Computed values

Within transition-state theory on ωB97M-V//r2SCAN+rVV10, the reaction BCl3(g) + H* → BCl2* + HCl(g) (exchange with a surface group; the two bonds swap partners) at a surface Si atom on H-terminated Si(001)-(2×1) (2.36 nm² cell) (remark: not checked against measurements) is found to have a base-10 logarithm of the rate constant (s⁻¹) at 800 °C, with the adsorbed state as the initial state of 4.4.